Computed values

trigonal IrAg2CuAl4 intermetallic (P3m1, #156), +1.6% uniaxial strain along [11-20], other dimensions held / DFT-PBEsol / lowest Γ-point phonon frequency excluding acoustic modes (imaginary reported as negative): 35.61 cm⁻¹
Zr2MoAu (P4/mmm), +2.25% shear strain between [100] and [001] / DFT-HSE06 / lowest Γ-point phonon frequency excluding acoustic modes (imaginary reported as negative): 97.43 cm⁻¹
rhombohedral ScGeSbTe4 (R3m, #160), +3% biaxial strain in the (0001) plane / r2SCAN+rVV10 (remark: without LO-TO splitting) / maximum zone-center phonon frequency (no LO-TO splitting): 227 cm⁻¹
AuAsTe4 (C2/m) / r2SCAN+SOC / formation energy per atom: 0.02 eV per atom
HfNb4 (Fmmm) / DFT-HSE06 / computed energy band gap: 0.00 eV
MoCuAl2 (P4/mmm) / DFT-HSE06 / bulk modulus: 157 GPa
rhombohedral beryllium cadmium sulfide Be3Cd5S8 (R3m, #160) / DFT-PBEsol / bulk modulus: 67 GPa
monoclinic ordered MoGe0.5Si1.5 (C2, #5) / DFT (LDA) / D(E) averaged from about 0.2 eV below to about 0.2 eV above EF: 0.262 states/eV per atom
HfV2C2 (R-3m) / r2SCAN+rVV10+SOC / mean atomic volume: 11.5 A^3/atom
rhombohedral WSiC2 (R3m, #160) / PET-MAD-S 1.6 (machine-learned potential) / mean atomic volume: 11.4 A^3/atom
Al2SiS (I-42d), +2% uniaxial strain along [100] / DFT-PBEsol (remark: without LO-TO splitting) / maximum zone-center phonon frequency (no LO-TO splitting): 462 cm⁻¹
trigonal Zr2HfS2Se4 (P3m1, #156), -1.5% biaxial strain in the (0001) plane / r2SCAN+D3(BJ) / strain energy: 5.345 meV/atom / mean biaxial stress (tension positive): -2.396 GPa
orthorhombic ordered W0.5Mo0.5Pt (Cmmm, #65) / PET-OMAD-S (machine-learned potential) / bulk modulus: 295 GPa
BaCa (P63/mmc), on the lattice of BaSr / DFT-r2SCAN / average nearest-neighbour interatomic distance: 4.401 Å / mean Ca-site bond distance (CN = 12): 4.417 Å
monoclinic ordered Ag2Te0.5Se0.5 (P2_1, #4) / DFT-r2SCAN / highest Γ-point phonon frequency of the simulation cell: 175.2 cm⁻¹ / ΔH_mix relative to Ag2Te (P212121) and Ag2Se (P212121): 4.502 meV/atom
cubic LiCu3 intermetallic (Pm-3m, #221) / DFT (LDA) (remark: doubtful) / average vF: 7.538 10⁵ m/s
SiTiN2O (I4mm) / TASK / computed energy band gap: 2.67 eV
cubic V6IrNi intermetallic (Pm-3, #200) / DFT-PBEsol / D(E) averaged from about 0.2 eV below to about 0.2 eV above EF: 0.962 states/eV per atom / VRH shear modulus G: 114.0 GPa / Young's modulus (Voigt–Reuss–Hill average): 294.8 GPa / c11: 432.2 GPa / c12: 139.9 GPa / c44: 96.46 GPa
rhombohedral Lu2SiSe (R-3m, #166) / DFT-PBEsol (remark: doubtful) / ρ0λ along c: 48.32 10⁻¹⁶ Ω m²
orthorhombic CdMgSSe (Pmm2, #25), -0.8% biaxial strain in the (010) plane / DD-RSH-CAM / computed direct band gap: 3.098 eV
hexagonal zinc telluride ZnTe (P6_422, #181), +1.2% biaxial strain in the (11-20) plane / WC / computed direct band gap: 0.285 eV [observed: unstrained ZnTe (F-43m): band gap 2.26 eV (bulk)]
GaB3PAs3 (Cm) / DFT-PBEsol / formation energy per atom: -0.04 eV per atom
orthorhombic Sn2Mg2SSe3 (Pmm2, #25) / DFT-r2SCAN / mean atomic volume: 23.7 A^3/atom
monoclinic Sn4S6TeSe (Pm, #6) / PET-OMat-S (machine-learned potential) (remark: doubtful: it includes the strain energy of another functional's geometry) / ΔH_mix relative to Sn2S3Se (Pmn21) and Sn2S3Te (Pmn21): 0.952 meV/atom
rhombohedral calcium zirconium fluoride CaZrF6 (R-3, #148) / PET-OMAD-S (machine-learned potential) / mean atomic volume: 19.2 A^3/atom
Mn5Fe (Cmmm) / DFT (LDA) (remark: doubtful: the run may have ended in a false, metastable or unconverged electronic or spin state) / total magnetic moment per atom: 0.00 μB per atom
hexagonal niobium zinc aluminum carbide Nb4ZnAlC2 (P-6m2, #187) / DFT-PBEsol (remark: without LO-TO splitting) / maximum zone-center phonon frequency (no LO-TO splitting): 664 cm⁻¹
orthorhombic Rb3Br2Cl (Cmcm, #63), on the lattice of Cs3Br2Cl / DFT-HSE06 / computed direct band gap: 5.147 eV
cubic ScZnNiIn intermetallic (F-43m, #216) / DFT-r2SCAN / mean atomic volume: 16.2 A^3/atom
rhombohedral Zn5S2SeTe2 (R3m, #160) / DFT-r2SCAN / lowest Γ-point phonon frequency excluding acoustic modes (imaginary reported as negative): 34.88 cm⁻¹
cubic HfRuIrAl intermetallic (F-43m, #216), on the lattice of TiRuIrAl / rev-vdW-DF2 / lowest Γ-point phonon frequency excluding acoustic modes (imaginary reported as negative): 199.7 cm⁻¹
orthorhombic CsLi2Bi intermetallic (Pmmn, #59) / DFT-PBEsol / formation energy per atom: -0.52 eV per atom